r2SCANh gives Ag7HgMnGa7O8S8 in P1 a cell volume per atom of 19.1 Å3/atom.
optB86b-vdW gives Dy7InI8Cl16 in P2 a cell volume per atom of 33.6 Å3/atom.
r²SCAN predicts that Zr27O11 in P321 has a cell volume per atom of 17.0 Å3/atom.
r²SCAN gives CsRh6Al4As2 in P4/mmm a cell volume per atom of 17.5 Å3/atom.
HSE06 predicts that Sr11HgZn24O36 in P2/m has a cell volume per atom of 12.4 Å3/atom.
r²SCAN gives TaMoSi2N5 in P-6m2 a cell volume per atom of 10.7 Å3/atom.
r²SCAN predicts that YSc2O4 in Cmcm has a cell volume per atom of 11.8 Å3/atom.
HSE06+D3 predicts that AgZn2AlTe4 in I-4 has a cell volume per atom of 28.4 Å3/atom.